## α-cristobalite SiO2(101) with 4.9 single silanols per nm², band of the O-H stretch of OH bonded to Si (one mode per cell) at the reacting site after the step O-MoOCl3* + H2S → O-MoOCl2(SH)* + HCl (earlier: MoOCl4 binds at O-H and loses Cl as HCl), 1.6 nm² cell
r2SCAN+rVV10 results
remark: the product may have lower forms
average length of the bonds undergoing the stretching vibration: 0.962 angstrom
Cartesian interatomic force constant along the bond: 49.5 eV/Å²